First-principles data

With r2SCAN+rVV10, we obtain for Ba<sub>5</sub>SrTe<sub>6</sub> (space group C2/m, #12) (300 K) a frequency below which heat is carried in 100 nm grains (50%) of 52 cm-1 and a frequency below which heat is carried in 100 nm grains (90%) of 85 cm-1.